DFT results

[DFT (PBEsol)] Cu5Bi in C2/m: mass density = 10.38 g/cm³, nearest-neighbor distance averaged over all atoms = 2.531 angstrom, a-axis length = 4.498 angstrom, b-axis lattice constant = 8.804 angstrom, lattice parameter c = 4.353 angstrom, lattice parameter β (conventional cell) = 102.1 °
[SevenNet-l3i5 (machine-learned potential)] Ag4SiGeS6 in Cm: formation energy per atom = -0.3 eV atom⁻¹
[PET-MAD-S 1.6 (machine-learned potential)] Ga3AlBP5 in R3m (remark: without LO-TO splitting): highest Γ-point phonon frequency = 702 1/cm
[LDA+SOC] Pb2FeNbO6 in P4/mmm: magnetization M = 0.3 μB per atom